Computed values

Compound & System & Method & Remark & Mixing enthalpy ΔH_mix with respect to WSSe and MoSSe in the same 2D structure [meV per atom] \\
\hline
MoW3S4Se4 & 2D sheet & PET-OMat-S+D3(BJ) (machine-learned potential) & doubtful: the cell and its end members may not have kept one structure & -0.027 \\